Computed values

PBEsol run on FeNi2Rh(100) slab (I4/mmm), 8.9 Å thick finished: surface energy per unit area = 2.65 J/m2